DFT results

compound & space group & method & remark & formation energy [eV/atom] \\
\hline
SnZnAg$_{2}$S$_{4}$ & Pmc2$_{1}$ & PET-OMat-S (machine-learned potential) & - & -0.36 \\
ScInW2O8 & P-3m1 & r2SCAN+rVV10 & - & -2.46 \\
Hg$_{9}$Be$_{2}$MgS$_{6}$Te$_{6}$ & Cm & PET-OMat-S (machine-learned potential) & - & -0.25 \\
Co3PtNi2Cu2Al8 & I4mm & GAM & doubtful: it includes the strain energy of another functional's geometry & -0.50 \\
Al$_{5}$Ag$_{4}$ & I4/mmm & HSE06 hybrid DFT & doubtful: it includes the strain energy of another functional's geometry & 0.02 \\
CdSn$_{3}$S$_{4}$ & Pm$\bar{3}$m & LAK & doubtful: it includes the strain energy of another functional's geometry & -0.44 \\
Ag$_{3}$Zr$_{4}$ & I4/mmm & PET-MAD-S 1.6 (machine-learned potential) & - & -0.11 \\
Y3Cu2 & Cmmm & HSE06 hybrid DFT & doubtful: it includes the strain energy of another functional's geometry & -0.18 \\